Calculated properties

Compound; Space group; Theory; Calculated min. direct gap [eV]; Calculated band-gap energy (incl. SOC) [eV]
monoclinic CoSeCl; No. 11; HSE06 hybrid DFT; 2.47; 2.06